Compound & Symmetry & System & Method & Remark & Generalized coordinate change ΔQ, charge states -1/-2 [amu^½ Å] & Largest atomic displacement between the -1 and -2 charge states [Å] \\
\hline
monoclinic HfO2 & P21/c & Ca on Hf's site, net spin 1 μB at charge -1 and 0 μB at charge -2 & HISS & one charge is never the lowest (negative U) & 3.22 & 0.17 \\